Crystal & Space group & Case & Method & Remark & Result \\
\hline
ordered Ge0.125Si0.875 & #8 & - & PBEsol & doubtful & CBM effective mass 0.26 mₑ \\
C4H6N2Te2Pb & #59 & at 1 GPa & rVV10 & - & calculated electronic band gap 0.96 eV \\
α-nickel(II) molybdate & - & (100) plane strained biaxially by +2.4%, remaining dimensions unchanged & v2-sregTM & - & magnetization M 0.33 Bohr magnetons per atom \\
Sn2CuO3 & P21/m & - & r2SCAN+rVV10 & - & average volume per atom 17.0 Å³/atom \\